Calculated properties

## D022 VNi3 [I4/mmm], +0.75% biaxial strain in the (001) plane
r2SCAN+rVV10 results
density of states N(E) averaged over approximately EF ± 0.2 eV: 0.607 states/eV per atom
average electron speed at the Fermi level: 2.908 10⁵ m/s
strain energy: 1.166 meV atom⁻¹
⟨σ∥⟩ (tension positive): 2.415 GPa